DFT results

When the Ru(0001)/β-Si3N4(0001) CSL heterointerface containing Pt (substituting for Ru 0.9 Å from the interface plane, one solute atom per 1.58 nm², matched at 25:3 surface cells, rotated by 30°, Si3N4 strained by 2.6% and 2.6%) is calculated with r²SCAN (remark: not checked against measurements; an idealized interface, with no sites tried inside the Si3N4), the segregation energy from substitutional solution in bulk ruthenium (negative when the solute is bound) is -0.03 eV.

When Ni solute at the (21-31) twin boundary in hexagonal close-packed Ru (substituting for Ru 1.7 Å from the boundary plane, one solute atom per 0.93 nm²) is calculated with r²SCAN (remark: this method missed its lab check), the segregation energy from substitutional solution in bulk ruthenium (negative when the solute is bound) is -0.42 eV.

When Pt at the coincidence interface of Ru(0001) with Ti-terminated TiN(111) (substituting for Ru 1.2 Å from the interface plane, one solute atom per 1.01 nm², matched at 16:13 surface cells, rotated by 13.9°, TiN strained by 0.3% and 0.3%) is calculated with r²SCAN (remark: not checked against measurements; an idealized interface, with no sites tried inside the TiN), the segregation energy from substitutional solution in bulk ruthenium (negative when the solute is bound) is -0.49 eV.

When Cl at the Ru(0001)/Ta-terminated WC-type TaN(0001) coincidence interface (one solute atom per 1.01 nm², matched at 16:13 surface cells, rotated by 13.9°, TaN strained by 2.2% and 2.2%) is calculated with GGA-PBEsol (remark: not checked against measurements; an idealized interface, with no sites tried inside the TaN), the ΔE_seg for the most stable segregation site, bulk Ru substitutional reference (negative = attractive) is -1.41 eV.

When F at the coincidence boundary between Ru (0001) and trigonal α-quartz SiO2 (0001) terminated by O (one solute atom per 0.82 nm², matched at 13:4 surface cells, rotated by 13.9°, SiO2 strained by -0.9% and -0.9%) is calculated with GGA-PBEsol (remark: not checked against measurements; an idealized interface, with no sites tried inside the SiO2; a lower, rearranged form isn't counted; may depend strongly on the coverage), the ΔE_seg for the most stable segregation site, bulk Ru substitutional reference (negative = attractive) is -4.22 eV.

We ran RPBE+D4 on Ti at the coincidence interface of Ru(0001) with two sheets of graphene (one solute atom per 0.82 nm², matched at 13:16 surface cells, rotated by 13.9°, graphene strained by -1% and -1%) (remark: not checked against measurements; an idealized interface, with no sites tried inside the graphene; its dispersion energy is unsure; its electronic state is unsure) and found that its ΔE_seg for the most stable segregation site, bulk Ru substitutional reference (negative = attractive) is -0.59 eV.